DFT results

monoclinic Ba₂OBrI [C2/m]
functional: HSE06
calculated lowest direct bandgap: 4.694 eV

rhombohedral TlTaF₆ [R-3]
functional: rev-vdW-DF2
calculated lowest direct bandgap: 5.173 eV

rhombohedral B₅P₃Sb₂ [R3m], +3% biaxial strain in the (0001) plane
functional: HSEsol
calculated lowest direct bandgap: 1.474 eV

trigonal Ba₃P₂O₂Se₆ [P-3m1], -0.75% biaxial strain in the (0001) plane
functional: v2-sregTM
calculated lowest direct bandgap: 1.222 eV

tetragonal RbMgBi [P4/nmm]
functional: HSE06
calculated lowest direct bandgap: 0.955 eV

T2-MgAl₂C₂
functional: sX-LDA
calculated lowest direct bandgap: 3.570 eV

1T-SnSe2 [P-3m1]
functional: HLE17
calculated lowest direct bandgap: 1.341 eV
experiment: smallest direct gap 1.62 eV (CdI2 type, single crystal, 300 K, forbidden direct transitions, optical absorption edge)

hexagonal Y₂CN₂O₂ [P6₃/mmc], +2.25% uniaxial strain along [0001]
functional: PBEsol
calculated lowest direct bandgap: 3.977 eV

cubic CaGaH₅ [F-43m]
functional: HSE06
calculated lowest direct bandgap: 3.766 eV

MgHgZnSe3 [P3m1], -2% biaxial strain in the (11-20) plane
functional: PBEsol
calculated lowest direct bandgap: 0.215 eV

rhombohedral GaAl₄PSb₄ [R3m], +3% biaxial strain in the (0001) plane
functional: HSE06
calculated lowest direct bandgap: 0.655 eV

monoclinic KLiMg₃O₄ [Cm]
functional: HSE06
calculated lowest direct bandgap: 5.095 eV